[DFT (PBEsol)] tetragonal BeHgPb2S4 [No. 111] (remark: doubtful: the cell and its end members may not have kept one structure): mixing energy relative to BeHg3S4 and BePb3S4 in the P-43m structure = 10.31 meV per atom